DFT-r2SCAN run on MgAgSr2 (space group P21/m) finished: Sr–neighbour distance averaged over the 7 closest atoms = 3.550 Å